rutile GeO2 (P42/mnm), Ca on Ge's site; HSE06 (remark: the host's gap may be too narrow); acceptor ionization energy (-1/0) 0.52 eV; acceptor level (-1/0) below Ec 3.26 eV; double acceptor level (-2/-1) above Ev 0.85 eV; double acceptor level (-2/-1) below Ec 2.93 eV
diamond-cubic Ge (Fd-3m), Rh on Ge's site, in its lowest form at each charge; r²SCAN; donor level (0/+1) above Ev 0.24 eV; pressure dependence of the (+1/0) level above EV, d(ET − EV)/dP -2 meV/GPa; shift per unit pressure of the (+1/0) trap depth measured from the conduction band edge, EC − ET 48 meV/GPa
cuprite cuprous oxide, Mn interstitial defect (Mn_i); r2SCAN with HSE06 band edges (remark: a lower state may be missing; spin-orbit coupling matters here, and is left out; less sure for a partly filled d or f shell; the guest may have taken a host atom's site); double donor level (+1/+2) above Ev 0.59 eV; double donor level (+1/+2) below Ec 1.44 eV
an extra Ga atom in densified amorphous SiO2, mean over cells' lowest sites; r2SCAN+rVV10 on r2SCAN geometries (remark: not checked against measurements; the glass is a bond-switching model); transition level (+1/+3) above Ev 0.89 eV; donor level (0/+1) above Ev 4.65 eV
HZO (Pc, monoclinic), Ti-for-Hf substitution neighboring an Al-for-Zr substitution (Ti_Hf–Al_Zr), alloy with ordered site occupancies, energetically preferred defect structure taken separately for each charge; r²SCAN (remark: the pair may not be bound; not checked against measurements); triple acceptor level (-3/-2) above Ev 4.33 eV; pressure dependence of the (-2/-3) level above EV, d(ET − EV)/dP 19 meV/GPa; shift per unit pressure of the (-2/-3) trap depth measured from the conduction band edge, EC − ET -6 meV/GPa
wurtzite GaN (P63mc), vacancy of Ga next to interstitial F, net spin 0 μB at charge -2 and 1 μB at charge -3; DD-r2SCAN (remark: one charge is never the lowest (negative U)); triple acceptor level (-3/-2) above Ev 2.91 eV; triple acceptor level (-3/-2) below Ec 0.78 eV
rutile tin dioxide (P42/mnm, tetragonal), Co-for-Sn substitution (Co_Sn), most stable geometry for each charge state; HSE06 (remark: not checked against measurements); acceptor ionization energy (-1/0) 1.11 eV; pressure dependence of the (0/-1) level above EV, d(ET − EV)/dP 42 meV/GPa; shift per unit pressure of the (0/-1) trap depth measured from the conduction band edge, EC − ET 13 meV/GPa
monoclinic zirconia, Se-for-O substitution (Se_O), 4-fold Zr-coordinated O site, mean distance 2.21 Å, total magnetic moment 1 μB for q = +5 and 0 μB for q = +4; r²SCAN (remark: it has rearranged away from the named sites; one charge is never the lowest (negative U); an unsure charge correction; one charge would lose its carrier to a band; the host itself traps this carrier about as well; this method missed its lab check); transition level (+4/+5) above Ev -0.31 eV; transition level (+4/+5) below Ec 4.47 eV
cristobalite-like germanium diselenide (I-42d, tetragonal), W interstitial defect (W_i); G0W0@r2SCAN + r2SCAN+rVV10 relaxation energies (remark: a lower state may be missing; spin-orbit coupling matters here, and is left out; less sure for a partly filled d or f shell; not converged with the cell's size; not checked against measurements); donor level (0/+1) above Ev 1.39 eV; triple acceptor level (-3/-2) above Ev 2.31 eV
zinc-blende AlAs (F-43m), Ni on Al's site, in its lowest form at each charge; r²SCAN (remark: not checked against measurements); double acceptor level (-2/-1) above Ev 1.77 eV; pressure dependence of the (-1/-2) level above EV, d(ET − EV)/dP 3 meV/GPa; shift per unit pressure of the (-1/-2) trap depth measured from the conduction band edge, EC − ET -23 meV/GPa
anatase titanium dioxide, In-for-Ti substitution (In_Ti); DD-RSH-CAM (remark: this method missed its lab check); triple donor level (+2/+3) above Ev 1.48 eV; triple donor level (+2/+3) below Ec 3.18 eV; transition level (0/+2) above Ev 1.48 eV; transition level (0/+2) below Ec 3.18 eV
N adatom on freestanding monolayer 1T-PtS2; r2SCAN+rVV10 (remark: the same atoms are lower as another defect; such values missed their lab check); donor level (0/+1) above Ev -0.03 eV; donor ionization energy (0/+1) 2.09 eV; ε(+1/0) − E_vac -6.71 eV; acceptor ionization energy (-1/0) 1.21 eV; acceptor level (-1/0) below Ec 0.85 eV; ε(0/-1) − E_vac -5.47 eV
cubic Y2O3 (Ia-3), Ge on Y's site, on the Y site with 6 O neighbours at a mean 2.28 Å, net spin 0 μB at charge +1 and 1 μB at charge 0; r²SCAN (remark: one charge is never the lowest (negative U); this method missed its lab check); donor level (0/+1) above Ev 3.42 eV; donor ionization energy (0/+1) 1.25 eV
cubic zinc sulfide, Li interstitial defect (Li_i); HSE06 + a hydrogenic model with r2SCAN's band mass (remark: a lower state may be missing; the host's gap may be too narrow; this method missed its lab check); donor level (0/+1) above Ev 3.34 eV; donor ionization energy (0/+1) 0.04 eV
α-quartz silica (P3221, trigonal), Hf-for-Si substitution neighboring a B-for-Si substitution (Hf_Si–B_Si), most stable geometry for each charge state; HSE06 (remark: not checked against measurements); acceptor ionization energy (-1/0) 2.04 eV; pressure dependence of the (0/-1) level above EV, d(ET − EV)/dP 7 meV/GPa; shift per unit pressure of the (0/-1) trap depth measured from the conduction band edge, EC − ET 98 meV/GPa
an adatom of Ni on free-standing monolayer SnS (puckered); r2SCAN+rVV10 (remark: the same atoms are lower as another defect; an unsure charge correction; such values missed their lab check); double donor level (+1/+2) above Ev -0.05 eV; double donor level (+1/+2) below Ec 1.92 eV; ε(+2/+1) − E_vac -5.01 eV
4H-silicon carbide, F interstitial defect neighboring an Al-for-Si substitution (F_i–Al_Si), Si(h) site, total magnetization 0 μ_B (q = 0) and 1 μ_B (q = -1), metastable structure at q = 0; HISS (remark: one charge is never the lowest (negative U); this method missed its lab check); acceptor ionization energy (-1/0) 2.28 eV; acceptor level (-1/0) below Ec 1.40 eV
aluminum nitride, Al vacancy neighboring a Ca-for-Al substitution (V_Al–Ca_Al), net magnetization 2 μB (q = +2), 1 μB (q = +1); HISS (remark: the same atoms are lower as another defect; this method missed its lab check); double donor level (+1/+2) above Ev 1.24 eV; double donor level (+1/+2) below Ec 5.38 eV
Nb on Mo's site beside F on S's site in free-standing monolayer 2H-MoS2; HSE06 (remark: such values missed their lab check); donor level (0/+1) above Ev -0.19 eV; donor ionization energy (0/+1) 2.42 eV; ε(+1/0) − E_vac -6.57 eV; acceptor ionization energy (-1/0) 2.03 eV; acceptor level (-1/0) below Ec 0.19 eV; ε(0/-1) − E_vac -4.35 eV
sinoite (disilicon dinitride oxide), O vacancy neighboring an Al-for-Si substitution (V_O–Al_Si), most stable geometry for each charge state; DD-r2SCAN (remark: not checked against measurements); transition level (-1/+1) above Ev 2.98 eV; pressure dependence of the (+1/-1) level above EV, d(ET − EV)/dP -22 meV/GPa; shift per unit pressure of the (+1/-1) trap depth measured from the conduction band edge, EC − ET 85 meV/GPa
Sb_ad on free-standing ML GaSe; HSE06 (remark: such values missed their lab check); donor level (0/+1) above Ev 1.07 eV; donor ionization energy (0/+1) 1.77 eV; ε(+1/0) − E_vac -5.24 eV
InAl3P4 (P-43m, cubic), Au-for-Al substitution (Au_Al), ordered phase of the alloy; DD-RSH-CAM (remark: spin-orbit coupling matters here, and is left out; less sure for a partly filled d or f shell; a charge may not be stable); double donor level (+1/+2) above Ev 0.02 eV; double donor level (+1/+2) below Ec 2.53 eV
tungstenite (tungsten disulfide) (P63/mmc, hexagonal), Y-for-W substitution (Y_W); HSE06 (remark: a charge may not be stable; not checked against measurements); triple acceptor level (-3/-2) above Ev 1.58 eV; triple acceptor level (-3/-2) below Ec 0.01 eV
MgZnSe2 (P-4m2, tetragonal), Re-for-Mg substitution (Re_Mg), ordered phase of the alloy; DD-RSH-CAM (remark: spin-orbit coupling matters here, and is left out; less sure for a partly filled d or f shell); triple donor level (+2/+3) above Ev 0.44 eV; triple donor level (+2/+3) below Ec 3.32 eV; double donor level (+1/+2) above Ev 1.08 eV; double donor level (+1/+2) below Ec 2.68 eV; donor level (0/+1) above Ev 1.73 eV; donor ionization energy (0/+1) 2.02 eV
self-trapped holes (a peroxide at charge +2) in amorphous Ga-Zn oxide (Ga:Zn = 1:5), average over sites at the VBM; HSE06 (remark: a learned potential made the glass; not checked against measurements, and a related check on crystals missed); transition level (0/+2) above Ev 0.70 eV
beta-gallium oxide, Co-for-Ga substitution (Co_Ga), Ga site type: 6 × O at mean 2.00 Å, spin polarization 0 μB at q = 0 and 1 μB at q = -1, metastable minimum used for q = -1; r²SCAN (remark: the spin is unsure; a lower electronic state was found; this method missed its lab check); acceptor ionization energy (-1/0) 2.88 eV; acceptor level (-1/0) below Ec 0.14 eV
2H-WSe2 (P63/mmc), Ti on W's site, net spin 0 μB at charge 0 and 1 μB at charge -1; HISS (remark: the spin is unsure; this method missed its lab check); acceptor ionization energy (-1/0) 0.20 eV; acceptor level (-1/0) below Ec 1.34 eV
magnesium oxide, H interstitial defect neighboring a Ga-for-Mg substitution (H_i–Ga_Mg), most stable geometry for each charge state; HSE06 (remark: the pair may not be bound; not checked against measurements); transition level (0/+2) above Ev 4.12 eV; pressure dependence of the (+2/0) level above EV, d(ET − EV)/dP 19 meV/GPa; shift per unit pressure of the (+2/0) trap depth measured from the conduction band edge, EC − ET 45 meV/GPa
Al4Sb3As (P-43m, cubic), W interstitial defect (W_i), ordered phase of the alloy; r2SCAN+rVV10 with HSE06 band edges (remark: a lower state may be missing; spin-orbit coupling matters here, and is left out; less sure for a partly filled d or f shell); double donor level (+1/+2) above Ev 0.35 eV; double donor level (+1/+2) below Ec 1.07 eV; donor level (0/+1) above Ev 0.79 eV; donor ionization energy (0/+1) 0.64 eV
HfSiO4 (I41/amd), Cu on Hf's site; G0W0@r2SCAN + r2SCAN relaxation energies (remark: less sure for a partly filled d or f shell; an unsure finite-size correction; the host's gap may be too narrow; a doubtful quasiparticle; not converged with the cell's size; not checked against measurements); triple acceptor level (-3/-2) above Ev 6.70 eV
InAlP2 (P-4m2), Co on In's site; HSE06 (remark: less sure for a partly filled d or f shell; this method missed its lab check); acceptor ionization energy (-1/0) 0.31 eV; acceptor level (-1/0) below Ec 1.96 eV
Si2CN4 (Aea2), Bi on C's site; r2SCAN with HSE06 band edges (remark: spin-orbit coupling matters here, and is left out; an unsure finite-size correction; the carriers may be the host's own; a charge may not be stable; the host's gap may be too narrow; this method missed its lab check); triple acceptor level (-3/-2) above Ev 5.14 eV; triple acceptor level (-3/-2) below Ec 0.63 eV